At the HSE06 level, the Mo$_\text{Ga}$ defect in GaAl$_3$P$_4$ in #215 (an ordered alloy) shows a ZPL energy for hole capture by the 0 charge state of 1.32 eV, a relaxation energy E$_{rel}$ (hole capture, initial charge 0) of 0.22 eV, an average phonon energy for hole capture in charge state 0 of 42 meV, a HR factor S, lower limit (h⁺ capture, charge state 0) of 5.1, a classical barrier for nonradiative hole capture in charge state 0 of 1.39 eV and an emission peak energy for radiative hole capture in charge state 0 of 1.10 eV.
According to HSE06, the Mo$_\text{Mg}$ defect in MgZnO$_2$ in #26 (an ordered alloy) (remark: a less sure level) has a no-phonon line energy for electron trapping by the defect in charge state +3 of 2.63 eV, a Franck–Condon relaxation energy on electron trapping by the +3 charge state of 1.19 eV, an average phonon energy for electron capture in charge state +3 of 86 meV, a lower limit on the Huang–Rhys factor for electron capture by a center of charge +3 of 13.8, a classical nonradiative multiphonon (NMP) barrier for electron capture in charge state +3 of 0.44 eV and a PL peak position for radiative electron capture by the +3 charge state of 1.45 eV.
At the r2SCAN+rVV10 with HSE06 band edges level, the Rh$_\text{Cd}$ defect in Mg$_3$CdTe$_4$ in #215 (an ordered alloy) shows a ZPL energy for hole capture by the -1 charge state of 1.92 eV, a relaxation energy E$_{rel}$ (hole capture, initial charge -1) of 0.30 eV, an average phonon energy for hole capture in charge state -1 of 21 meV, a HR factor S, lower limit (h⁺ capture, charge state -1) of 14.6, a classical barrier for nonradiative hole capture in charge state -1 of 2.17 eV and a luminescence band width at 300 K for capture of a hole by the defect with charge -1 of 0.30 eV.
According to DD-RSH-CAM, the Ag$_\text{B}$ defect in Al$_7$BN$_8$ in #8 (an ordered alloy) has a no-phonon line energy for electron trapping by the defect in charge state -1 of 3.51 eV, a Franck–Condon relaxation energy on electron trapping by the -1 charge state of 0.66 eV, an average phonon energy for electron capture in charge state -1 of 79 meV, a lower limit on the Huang–Rhys factor for electron capture by a center of charge -1 of 8.4, a classical nonradiative multiphonon (NMP) barrier for electron capture in charge state -1 of 3.08 eV and a PL peak position for radiative electron capture by the -1 charge state of 2.85 eV.
According to HSE06, Sc on Mo's site in 2H-MoSe2 in P63/mmc (remark: not checked against measurements) has a no-phonon line energy for electron trapping by the defect in charge state 0 of 1.13 eV, a Franck–Condon relaxation energy on electron trapping by the 0 charge state of 0.04 eV, a PL peak position for radiative electron capture by the 0 charge state of 1.09 eV and a luminescence band width at 300 K for capture of an electron by the defect with charge 0 of 0.10 eV.
According to DD-RSH-CAM, Gd on Ge's site in rutile GeO2 in P42/mnm (remark: this method missed its lab check on levels) has a no-phonon line energy for electron trapping by the defect in charge state 0 of 3.60 eV, a Franck–Condon relaxation energy on electron trapping by the 0 charge state of 1.54 eV, an average phonon energy for electron capture in charge state 0 of 60 meV, a lower limit on the Huang–Rhys factor for electron capture by a center of charge 0 of 25.7, a classical nonradiative multiphonon (NMP) barrier for electron capture in charge state 0 of 0.69 eV and a PL peak position for radiative electron capture by the 0 charge state of 2.06 eV.
At the r2SCAN with HSE06 band edges level, the Nb$_\text{Pb}$ defect in tetragonal lead titanate shows a ZPL energy for hole capture by the +2 charge state of 1.78 eV, a relaxation energy E$_{rel}$ (hole capture, initial charge +2) of 0.64 eV, an average phonon energy for hole capture in charge state +2 of 69 meV, a HR factor S, lower limit (h⁺ capture, charge state +2) of 9.3, a classical barrier for nonradiative hole capture in charge state +2 of 0.51 eV and a luminescence band width at 300 K for capture of a hole by the defect with charge +2 of 0.53 eV.